Calculated properties

Ta4C3N [Pm-3m] by HSEsol → calculated band gap 0.00 eV